First-principles data

amorphous InZnO_x (In/Zn = 1/1), In atom (bonded to 5 O; to 6 O without the defect; 2.38 Å from the defect) at an O vacancy holding one H (charge +1; as H on metal; the missing O was bonded to 4 In; nearest metals In at 2.1 Å, In at 2.1 Å, In at 2.4 Å, In at 2.5 Å and In at 3.6 Å) / LAK on r2SCAN geometries (remark: such values missed their lab check, which had only other elements; a learned potential made the glass) / ¹¹⁵In NQCC (C_Q): 250 MHz
a-In–Ga–Zn–O with cation ratio In:Ga:Zn = 2:1:2, In atom (bonded to 5 O; 3.90 Å from the defect) at an O vacancy (charge 0; the missing O was bonded to 1 In, 1 Ga and 2 Zn; nearest metals Zn at 1.5 Å, Ga at 1.7 Å, In at 1.9 Å, Zn at 2.6 Å and Zn at 3.6 Å) / HSE06 on r2SCAN geometries (remark: such values missed their lab check, which had only other elements; a learned potential made the glass; the sign means little, as η is near 1) / ¹¹⁵In NQCC (C_Q): 165 MHz
a-In–Ga–Zn–O with cation ratio In:Ga:Zn = 5:1:6, In atom (bonded to 5 O; 3.23 Å from the defect) at an O vacancy holding two H (charge +2; as one H on metal and a hydroxyl; the missing O was bonded to 1 In, 1 Ga and 1 Zn; nearest metals Zn at 1.7 Å, Ga at 2.0 Å, In at 2.8 Å, Zn at 3.3 Å and Zn at 3.3 Å) / DFT (r2SCAN) (remark: such values missed their lab check, which had only other elements; a learned potential made the glass) / ¹¹⁵In NQCC (C_Q): 187 MHz / asymmetry parameter η of the electric field gradient tensor: 0.49
amorphous InGaZnO4 (cooled at 3 K/ps), In atom (bonded to 6 O; 3.28 Å from the defect) at an O vacancy (charge 0; the missing O was bonded to 3 In and 1 Zn; nearest metals Zn at 1.7 Å, In at 1.8 Å, In at 2.6 Å, In at 3.1 Å and In at 3.3 Å) / DFT (r2SCAN) (remark: such values missed their lab check, which had only other elements; a learned potential made the glass) / ¹¹⁵In NQCC (C_Q): -190 MHz / asymmetry parameter η of the electric field gradient tensor: 0.30
a-In–Ga–Zn–O with cation ratio In:Ga:Zn = 10:1:1, In atom (bonded to 6 O; 3.61 Å from the defect) at an O vacancy holding one H (charge -1; as H on metal; the missing O was bonded to 4 In; nearest metals In at 2.2 Å, In at 2.2 Å, In at 2.2 Å, In at 2.3 Å and In at 3.6 Å) / LAK on r2SCAN geometries (remark: such values missed their lab check, which had only other elements; a learned potential made the glass; it may ionize in a larger cell; metals trap two of the electrons, and in HSE06 such forms are almost never as stable as charge +1; the sign means little, as η is near 1) / ¹¹⁵In NQCC (C_Q): 117 MHz
amorphous In-Ga-Zn oxide (In:Ga:Zn = 2:3:1), In atom (bonded to 6 O at 2.09 to 2.37 Å), defect-free, quenched sample 2 / DFT (r2SCAN) (remark: such values missed their lab check, which had only other elements; a learned potential made the glass) / ¹¹⁵In NQCC (C_Q): 301 MHz / asymmetry parameter η of the electric field gradient tensor: 0.75
a-In–Ga–Zn–O with cation ratio In:Ga:Zn = 2:1:1, In atom (bonded to 5 O; 3.97 Å from the defect) at an O vacancy holding one H (charge -1; as H on metal; the missing O was bonded to 1 In, 1 Ga and 2 Zn; nearest metals In at 1.8 Å, Zn at 2.0 Å, Zn at 2.3 Å, Ga at 2.7 Å and Ga at 3.5 Å) / DFT (r2SCAN) (remark: such values missed their lab check, which had only other elements; a learned potential made the glass; it may ionize in a larger cell; metals trap two of the electrons, and in HSE06 such forms are almost never as stable as charge +1) / ¹¹⁵In NQCC (C_Q): -284 MHz / asymmetry parameter η of the electric field gradient tensor: 0.65
a-In–Ga–Zn–O with cation ratio In:Ga:Zn = 3:1:1, In atom (bonded to 6 O; 3.74 Å from the defect) at an O vacancy holding one H (charge +1; as H on metal; the missing O was bonded to 2 In and 2 Zn; nearest metals Zn at 2.0 Å, In at 2.1 Å, In at 2.4 Å, Zn at 2.6 Å and Zn at 3.1 Å) / HSE06 on r2SCAN geometries (remark: such values missed their lab check, which had only other elements; a learned potential made the glass) / ¹¹⁵In NQCC (C_Q): -297 MHz
a-In–Ga–Zn–O with cation ratio In:Ga:Zn = 4:1:1, In atom (bonded to 6 O; 3.72 Å from the defect) at an O vacancy holding one H (charge -1; as H on metal; the missing O was bonded to 2 In, 1 Ga and 1 Zn; nearest metals Zn at 1.8 Å, In at 1.8 Å, Zn at 2.5 Å, In at 2.7 Å and In at 3.5 Å) / HSE06 on r2SCAN geometries (remark: such values missed their lab check, which had only other elements; a learned potential made the glass; it may ionize in a larger cell; metals trap two of the electrons, and in HSE06 such forms are almost never as stable as charge +1) / ¹¹⁵In NQCC (C_Q): 166 MHz
amorphous InZnO_x (In/Zn = 5/1), In atom (bonded to 5 O at 2.07 to 2.38 Å), defect-free, melt-quenched sample 1 / r2SCAN with semicore states (remark: such values missed their lab check, which had only other elements; a learned potential made the glass) / ¹¹⁵In NQCC (C_Q): -250 MHz
a-In–Ga–Zn–O with cation ratio In:Ga:Zn = 1:3:2, In atom (bonded to 5 O; 3.88 Å from the defect) at interstitial H (charge -1; as H on metal; nearest metals Ga at 1.5 Å, Zn at 2.5 Å, In at 2.5 Å, Ga at 3.0 Å and Zn at 3.4 Å) / LAK on r2SCAN geometries (remark: such values missed their lab check, which had only other elements; a learned potential made the glass; usually not the lowest form at this charge) / ¹¹⁵In NQCC (C_Q): 397 MHz
amorphous InZnO_x (In/Zn = 1/2), In atom (bonded to 5 O; 2.72 Å from the defect) at an O vacancy holding one H (charge +1; as H on metal; the missing O was bonded to 3 In and 1 Zn; nearest metals Zn at 2.1 Å, In at 2.1 Å, In at 2.6 Å, In at 3.1 Å and In at 3.2 Å) / HSE06 on r2SCAN geometries (remark: such values missed their lab check, which had only other elements; a learned potential made the glass) / ¹¹⁵In NQCC (C_Q): 197 MHz
a-In–Ga–Zn–O with cation ratio In:Ga:Zn = 1:1:4, In atom (bonded to 6 O; 3.53 Å from the defect) at an O vacancy holding two H (charge +2; as one H on metal and a hydroxyl; the missing O was bonded to 1 In and 3 Zn; nearest metals Zn at 1.9 Å, Zn at 2.0 Å, Zn at 2.4 Å, In at 2.6 Å and Ga at 3.1 Å) / LAK on r2SCAN geometries (remark: such values missed their lab check, which had only other elements; a learned potential made the glass) / ¹¹⁵In NQCC (C_Q): 109 MHz
a-In–Ga–Zn–O with cation ratio In:Ga:Zn = 3:1:2, In atom (bonded to 5 O; 3.56 Å from the defect) at interstitial H (charge -1; as H on metal; nearest metals Zn at 1.6 Å, Zn at 1.7 Å, Ga at 3.1 Å, In at 3.3 Å and In at 3.3 Å) / HSE06 on r2SCAN geometries (remark: such values missed their lab check, which had only other elements; a learned potential made the glass; usually not the lowest form at this charge) / ¹¹⁵In NQCC (C_Q): -199 MHz
a-In–Ga–Zn–O with cation ratio In:Ga:Zn = 1:1:2, In atom (bonded to 6 O; to 5 O without the defect; 3.84 Å from the defect) at an O vacancy (charge +2; the missing O was bonded to 3 In and 1 Zn; nearest metals In at 2.1 Å, In at 2.2 Å, Zn at 2.4 Å, In at 2.8 Å and Zn at 3.5 Å) / LAK on r2SCAN geometries (remark: such values missed their lab check, which had only other elements; a learned potential made the glass; includes a lasting rearrangement of the glass) / ¹¹⁵In NQCC (C_Q): 156 MHz
glassy In<sub>2</sub>O<sub>3</sub>, In atom (bonded to 5 O at 2.09 to 2.17 Å) (the higher in coupling of 2 such), defect-free, melt-quenched sample 3 / r2SCAN with semicore states (remark: such values missed their lab check, which had only other elements; a learned potential made the glass) / ¹¹⁵In NQCC (C_Q): 139 MHz